4H-SiC (P63mc), C on Si's site next to interstitial C, 4H polytype, charge -1, spin 1/2, on the quasi-cubic site of Si, about Cs symmetry, nucleus: Si with 4 C at 1.83 to 1.89 Å, 2.67 Å from the atom with the most spin, mean of 2 alike by HSE06 → Voronoi spin population of the atom 0.032 electrons, l = 0 projected spin population in the atom's PAW sphere 0.006 electrons, spin-up minus spin-down p occupation in the atom's PAW sphere 0.010 electrons, d-projected spin magnetization within the atom's PAW sphere 0.004 electrons
monoclinic HfO<sub>2</sub> (No. 14), Ir<sub>i</sub> center, charge +2, spin 1/2, about Ci symmetry, nucleus: Hf with 7 O at 2.04 to 2.25 Å and 1 Ir at 2.58 Å, 2.58 Å from the atom with the most spin, mean of 2 alike by PBEsol on HSE06 geometries → Voronoi spin population of the atom -0.003 electrons